Within RPBE, a Si dangling bond back-bonded to two C and one O near the SiO2/3C-SiC(001) interface (0.8 Å into the 3C-SiC from interface 1, total charge 0, reaction: Si• + H2O → Si-OH + H) (remark: one path at one site in one model; the bonds that change differ from those named; a higher saddle may be missing; more than one step, with one saddle converged; the products have a lower arrangement; not checked against measurements) is found to have a backward barrier of 0.40 eV. Within rev-vdW-DF2//r2SCAN+rVV10, the etch step (*Ge)2(*SiCl)SiCl + Cl(g) → (*Ge)(*SiCl)SiCl2 + *Ge• (Cl• breaking the Si-Ge back bond, from the Si side; Ge in place of two of the site's Si neighbours) on Si(100)-(2×1), with one Cl on each dimer atom (1.18 nm² cell) (remark: r2SCAN+rVV10 missed its lab check on barriers; its electronic state is in doubt; semilocal DFT tends to lower or remove radicals' barriers; the saddle covers only part of the step; the saddle may be that of another motion) is found to have an ETS − E_intermediate for the reverse step of 1.26 eV. Within RPBE, a Ga dangling bond (backed by three As) near the interface of Al2O3 on In0.5Ga0.5As(110) (0.8 Å into the In0.5Ga0.5As from interface 2, the lower (110) face of In0.5Ga0.5As against Al2O3, total charge 0, reaction: Ga-H → bare Ga + H in a nearby bond) (remark: one path at one site in one model; the bonds that change differ from those named; the products have a lower arrangement; not checked against measurements) is found to have a backward barrier of 0.46 eV and a reaction energy, ΔE of 0.90 eV. a Si dangling bond (backed by two Si and one O) near the interface of HfSiO4 on Si(001) (0.7 Å into the Si from interface 1, the upper (001) face of Si against HfSiO4, total charge 0, reaction: among the atoms of Si• + HCl, a step that breaks O-Hf and O-H and forms Si-H and Si-Cl) was studied in r2SCAN (remark: one path at one site in one model; a more direct path may be much lower; not checked against measurements), where its backward barrier equals 1.27 eV. Within r2SCAN, an O vacancy in the interface region of SiO2 on relaxed Si0.25Ge0.75(001) (0.1 Å into the Si0.25Ge0.75 from interface 1, total charge 0, reaction: Si-Si + H2 → Si-H + H-Si) (remark: one path at one site in one model; may include a change elsewhere in the stack; not checked against measurements) is found to have a backward barrier of 1.99 eV. a Ge dangling bond (backed by two Ge and one O) near the interface of Al2O3 on Ge(001) (0.3 Å into the Ge from interface 2, the lower (001) face of Ge against Al2O3, total charge 0, reaction: Ge-H + HF → Ge-F + H2) was studied in RPBE (remark: one path at one site in one model; the products have a lower arrangement; not checked against measurements), where its backward barrier equals 0.56 eV. Within r2SCAN+rVV10, a Ge dangling bond with three Ge back-bonds in the near-interface region of Ge(001) covered by GeO2 (1.5 Å into the Ge from interface 2, total charge 0, reaction: Ge-H + H2O → Ge-OH + H2) (remark: one path at one site in one model; the products have a lower arrangement; not checked against measurements) is found to have a backward barrier of 1.50 eV and a reaction energy, ΔE of 0.35 eV. Within r2SCAN+rVV10, the etch step *GaCl + Cl2(g) → *GaCl-Cl + Cl (on 1 N), where Cl is shared with Ga (Cl2 splitting its Cl-Cl bond; once the site has reacted with 1 Cl2) on bare GaN(10-10) (0.99 nm² cell) (remark: not checked against measurements; a barrierless path may exist; a higher saddle may lie on the way; a lower path may exist; other bonds change too; the product is barely a minimum; the product isn't quite the equation's; the saddle covers only a later part of the step; the saddle covers only part of the step) is found to have a barrier height for the reverse reaction of 0.03 eV. Within RPBE//r2SCAN+rVV10, the etch step (*O)2SiF2 + HCl(g) + NH3(g) → (*O)SiClF2 + *OH + NH3(g) (HCl breaking the Si-O back bond, with NH3 as the proton's relay) on geminal-silanol-terminated α-quartz SiO2(0001) (9.7 OH nm⁻²) (computational cell spanning 1.44 nm² in the surface plane) (remark: r2SCAN+rVV10 missed its lab check on barriers; a higher saddle may lie on the way; the saddle covers only a later part of the step; the saddle covers only part of the step) is found to have an energy barrier for the back reaction from the adsorbed product complex of 0.34 eV. Within HSE06-D3(BJ)//r2SCAN+rVV10, the etch step (*Ge)GeF3 + HCl(g) → *GeH + GeClF3(g) (HCl breaking the last Ge-Ge back bond; once the site has reacted with 2 F2) on germanium (100) surface in the 2×1 reconstruction with one fluorine atom at each end of every dimer (computational cell spanning 1.28 nm² in the surface plane) (remark: r2SCAN+rVV10 missed its lab check on barriers; may include the relief of strain in an etched pit; other bonds change too) is found to have an energy barrier for the back reaction from the adsorbed product complex of 0.73 eV. The etch step (*Si)GeF3 + HF(g) + H2O(g) → *SiH + GeF4(g) + H2O(g) (HF breaking the last Ge-Si back bond, with H2O as the proton's relay; once the site has reacted with 2 HF) on dimerized Si0.5Ge0.5(100)-(2×1) with all dimer atoms singly capped by hydrogen (four-coordinate Ge site, Ge-F = 1.73/1.75/1.75 Å and Ge-Si = 2.39 Å in the initial state, 2.39 Å bond dissociates, 1.22 nm² periodic cell) was studied in HSE06-D3(BJ)//r2SCAN+rVV10 (remark: r2SCAN+rVV10 missed its lab check on barriers; a lower path may exist; may include the relief of strain in an etched pit; one random arrangement of the alloy), where its energy barrier for the back reaction from the adsorbed product complex equals 2.10 eV. The etch step SOCl2(g) → Cl (on 2 La) + SOCl (on 1 La and 1 O), with the surface's La-O formed (SOCl2 breaking its S-Cl bond) on hexagonal La2O3, clean (0001) surface (computational cell spanning 1.20 nm² in the surface plane) was studied in RPBE//r2SCAN+rVV10 (remark: not checked against measurements; a barrierless path may exist; the path starts from an adduct; the saddle covers only a later part of the step; the saddle covers only part of the step), where its backward barrier equals 1.31 eV.